DFT results

With r2SCAN on r2SCAN+rVV10 geometries, we obtain for a surface Ni atom (bonded to 2 H and 9 Ni; 0.1 Å above the adsorbate-free surface's top heavy atom) beside the adsorbed product of the step H2 → H* + H* (H2 dissociates at a bond to H) on pristine nickel (111) substrate (coverage 1.20 per nm²) (remark: the product may have lower forms) a Bader charge of Ni (ground state) of 0.10 e, a Bader charge of Ni (with the core hole, counting its charge) of 0.26 e, a local spin moment of Ni (ground state) of 0.43 μB and a local spin moment of Ni (with the core hole) of -0.03 μB.

With r²SCAN, we obtain for Ni interstitial in a-La2Hf2O7 (charge 0, mean over cells) (remark: a learned potential made the glass) a Bader charge of Ni (at the transition state of migration) of 0.29 e, a net spin moment (at the transition state of migration) of 0.0 μB, a distance from Ni to its nearest atom (at the transition state of migration) of 1.96 Å and a strain energy of the glass (at the transition state of migration) of 0.86 eV.

With r²SCAN, we obtain for an extra Ni atom in amorphous SiO2 of low density (charge +1, mean over cells) (remark: the glass is a bond-switching model) a Bader charge of Ni (at the start of migration) of 0.77 e, a net spin moment (at the start of migration) of 1 μB, a distance from Ni to its nearest atom (at the start of migration) of 2.02 Å and a strain energy of the glass (at the start of migration) of 0.59 eV.

Calculations on a substitutional nickel impurity at the niobium site (Ni_Nb) in niobium carbide in Fm-3m, no. 225 with r²SCAN yield a Bader charge of Ni of 0.52 e, a magnetic moment of Ni of 0 μB, a relaxation volume of -1.0 Å³ and a shortest Ni-C distance of 1.97 Å.

With r²SCAN, we obtain for decohesion at a (111) layer of nickel atoms substituting for cobalt in cobalt disilicide in Fm-3m, no. 225 (fluorite-type structure, 2.05 Ni per nm² or 1 per 4 primitive cells of the plane, neutral cell, cut between atomic planes 1.53 Å apart, with Si outermost on both sides, with Ni on the relaxed surface after cleaving) a Bader charge of Ni of -1.00 e, a shortest Ni-Si distance of 2.303 Å and a height of Ni above the outermost host atom of -0.66 Å.